DFT results

Q: What does DFT (r2SCAN) give for Mg₄SSe₂Te₂Zn (P1)?
A: The formation energy is -1.2 eV/atom.

Task: estimate the WC result for BaSI (C2/m) (remark: doubtful: it includes the strain energy of another functional's geometry).
Answer: formation energy -1.9 eV/atom